DFT results

binary-encounter-Bethe (BEB) theory on Hartree-Fock orbitals with an ωB97M-V threshold gives gaseous AlMe2(NiPr2) (name: (diisopropylamido)dimethylaluminium) (remark: not checked against measurements) a total EI cross section (50 eV) of 25.5 Å², a total EI cross section (70 eV) of 27.0 Å², a total EI cross section (100 eV) of 26.2 Å², a total EI cross section (200 eV) of 20.6 Å², a total EI cross section (500 eV) of 12.0 Å² and a total EI cross section (1000 eV) of 7.22 Å².
r²SCAN+rVV10 predicts that the band of the umbrella of CH3 bonded to N (mixed with the antisymmetric deformation of CH3 bonded to N; 2 modes per cell) at the reacting site before the step NMe2* + H* → HNMe2 (earlier: HNMe2 dissociates at a bond to H) on Ru(0001) (clean) (cell covering 1.0 square nanometres) (remark: such values missed their lab check in r2SCAN+rVV10) has an intensity-weighted mean harmonic frequency of 1444 cm⁻¹ and a harmonic wavenumber ν̃ of the deuterated analogue (D instead of H) of 1058 cm⁻¹.
optB88-vdW//r²SCAN+rVV10 predicts that 1,2,4-triazole adsorbed on bare Cu(111) slab (cell footprint 0.88 nm²) (remark: not checked against measurements) has an energy of molecular adsorption, with negative values meaning bound of -0.80 eV.
DD-PBE0 on HSE06 geometries predicts that Ni_Ga in wurtzite GaN (P63mc) (charge 0, spin 3/2, about C3v symmetry, nucleus: Ga with 4 N at 1.94 to 1.96 Å, 3.17 Å from the atom with the most spin, mean of 3 alike, the higher in isotropic coupling's size of 2 such) (remark: the isotropic part lacks core polarization) has an isotropic hyperfine parameter a(⁶⁹Ga) of -3.54 MHz and a Ga-69 dipolar hyperfine constant A_dip (A∥ = A_iso + 2A_dip) of 1.09 MHz.
r²SCAN on r²SCAN+rVV10 geometries predicts that a Cl atom (in Cl3Hf; bonded to Hf; accepting an H bond from O; Cl-Hf 2.40 Å; one of 2 alike) of the adsorbed product of the step O-H* + HfCl4 → O-HfCl3* + HCl on hydroxylated α-Al2O3(0001), with 15.3 bridging OH per nm² (coverage 0.73 per nm²) (remark: the product may have lower forms) has a ground-state q_Bader(Cl) of -0.67 e, a Cl Bader charge (core-hole state, incl. hole charge) of 0.07 e, an adsorbate's uptake of Bader electrons in response to core ionisation (overstates the charge transfer) of 0.18 and a max–min spread in initial-state Cl 2p3/2 chemical shifts among like atoms of 0.13 eV.
r²SCAN+rVV10 with PBEsol's Born charges and ε∞ gives rutile TiO2 codoped with 1 Y_Ti and 1 Ta_Ti per 16 f.u. (lowest-energy configuration found, relaxed at zero stress, space group Cm, ideal rutile axes a ≤ b, single domain, clamped, 0 K) (remark: this method missed its lab check; the rutile cell can't hold a distortion that may lower it; functionals disagree on how polar it is; the cell is polar, so this may be a frozen ferroelectric's response; undoped rutile TiO2 comes out much too soft) an effective k value along b over ±1 MV/cm of 242, an electric-field-induced polarisation at 1 MV/cm along the stiffer of +b and −b of 20.67 μC/cm², an energy-storage density W at E = 1 MV/cm (E ∥ b, stiffer polarity) of 8.31 J/cm³, a field-induced polarization at 1 MV/cm along b in the softer sense of 22.09 μC/cm² and a b-axis energy storage density (ESD) at 1 MV/cm in the softer sense of 8.69 J/cm³.
ωB97M-V//ωB97X-D3(BJ) gives the gas-phase EI fragmentation pathway SnCl2(OH2) + e⁻ → SnCl(OH2) + Cl⁺ + 2e⁻ (remark: not checked against measurements) a thermodynamic threshold energy at 0 K of 17.16 eV.
PBEsol predicts that polar orthorhombic (Pca21) HfO2 with Gd on 6.25% of the cation sites and compensating vacancies on 1.56% of the O sites (stress-free, one quasi-random Hf30Gd2O63 cell, uniform polarization reversal with the polar and spacer layers swapping roles) (remark: not checked against measurements; another path to the same state is lower) has a transition-state energy for polarization switching, relative to the initial polar state of 89.9 meV per formula unit.
RPBE + dilute-defect thermodynamics with r²SCAN vibrations gives interstitial Ni in Ni2Si (Pnma) (Ni-Ni dumbbell on Ni's site, oriented about ⟨010⟩) (remark: not checked against measurements) a base-10 logarithm of the equilibrium number of defects per lattice site at 400 °C in the stoichiometric compound of -19.7, a log10 ceq (per lattice site) at 400 °C, Ni-rich by 0.2 at.% of -18.4 and a log10 ceq (per lattice site) at 400 °C, Si-rich by 0.2 at.% of -23.5.
LAK on r²SCAN geometries gives an O atom (bonded to 2 In and 2 Zn; 2.71 Å from the defect) at an O vacancy holding one H (charge -1; as H on metal; the missing O was bonded to 1 In and 3 Zn; nearest metals Zn at 1.5 Å, Zn at 2.0 Å, Zn at 2.1 Å, In at 2.1 Å and In at 3.5 Å) in amorphous In-Zn-O with In:Zn = 1:3 (remark: such values missed their lab check; a learned potential made the glass; it may ionize in a larger cell; metals trap two of the electrons, and in HSE06 such forms are almost never as stable as charge +1) a ¹⁷O QCC (C_Q) of -1.47 MHz.
PBE0-D3(BJ)/SMD//B3LYP-D4 predicts that the aqueous cleavage of the B-O bond of B(OH)2-OSi(OH)3 (a cluster model of borosilicate glass) by H2O2 (keeping its O-O bond) (3 additional explicit water molecules, 1 M etchant, associative mechanism) (remark: this method missed its lab check) has a ΔG‡(25 °C, largest rise from reactants or any earlier minimum) of 56.9 kJ/mol and a log10 of the pseudo-first-order Eyring rate constant per bond in s⁻¹ at 25 °C and 1 mol/L etchant of 2.8.
r²SCAN+rVV10 gives the reaction O-[C4H12NSi]* + Mo(NtBu)2(NMe2)2 → O-Mo(NtBu)2(NMe2)* + [C4H12NSi]NMe2 (Mo(NtBu)2(NMe2)2 = bis(tert-butylimido)bis(dimethylamido)molybdenum) at a full inhibitor layer of bis(dimethylamino)dimethylsilane (bound by SiMe2(NMe2)2 + H* → SiC4H12N* + C2H7N; 2.1 per nm²), less one molecule per cell, on amorphous SiO2 with 4.1 OH/nm² (cell footprint 1.45 nm²) (remark: one patch of a glass that a learned potential made; the reference layer relaxed to a lower form; the slab has a lower form) a Bader partial charge on the reacting O atom in the transition-state structure of -1.68 e, a Bader partial charge on the reacting Si atom in the transition-state structure of 3.05 e, a Bader partial charge on the reacting Mo atom in the transition-state structure of 2.25 e and a Bader partial charge on the reacting N atom in the transition-state structure of -1.19 e.